Simulation summary

formula  symmetry  system  theory  calculated max. energy gap near EF [eV]  calculated E_gap (HOMO-LUMO) [eV]
In5GaF8  I-4, tetragonal  Ga_{In}^0 (8-fold site), 28-atom cell  LDA  2.325  2.325